Computed values

Formula; Space group; Theory; Volume per atom [Å3/atom]
Al2Ni2Y; I4/mmm, tetragonal; DFT-PBEsol; 15.9
Ag5Te2Se; C2/c, monoclinic; DFT-r2SCAN; 26.2